Calculated properties

compound  symmetry  system  method  perpendicular distance d⊥ above the bulk-terminated terrace [Å]  shortest C-W interatomic distance [Å]
W (tungsten)  #229  C atom adsorption on the (110) surface, (5 4 -1) vicinal slab, no reconstruction, steps ∥ [1-11], terraces 11.6 Å across, 1 C/8.2 Å of step, mid-terrace adsorption with 3-fold bonding to terrace W  DFT (PBEsol)  1.02  1.99